Computed values

Q: What does r2SCAN molecular dynamics give for one impact of a neutral 50 eV Ar atom on free monolayer of h-BN (incident at 75° from the normal, on a line that passes 1.94 Å from N at the top and 1.56 Å from B at the top, slab at 0 K) (remark: not checked against measurements; one trajectory, not a mean)?
A: The kinetic energy of the scattered Ar is 45.72 eV, the retained energy fraction of reflected Ar is 91.4 %, the exit angle of the scattered Ar from the surface normal is 76 degrees and the deflection angle of the reflected Ar from its incoming direction is 29 degrees.